First-principles data

1. Ga2AlP3 (Cm): r2SCAN (remark: doubtful: it includes the strain energy of another functional's geometry) formation energy per atom -0.58 eV per atom
2. TaNbCN (R3m): PBE (remark: doubtful: it includes the strain energy of another functional's geometry) formation energy per atom -0.83 eV per atom
3. Sc3GaAs4 (P3m1): PBE+rVV10L (remark: doubtful: it includes the strain energy of another functional's geometry) formation energy per atom -0.77 eV per atom
4. HfSnS4, 2D sheet: AM05 formation energy per atom -0.89 eV per atom
5. GaPb (R-3m): PET-OMAD-S (machine-learned potential) formation energy per atom 0.12 eV per atom
6. HgPbSe2 (P3m1): PET-MAD-S 1.6 (machine-learned potential) formation energy per atom -0.34 eV per atom
7. ordered Sn0.375Ge0.375Si0.25 (P3m1): PBEsol formation energy per atom 0.09 eV per atom
8. Li2CaSi (Pm-3m): MACE-MPA-0 (machine-learned potential) formation energy per atom -0.09 eV per atom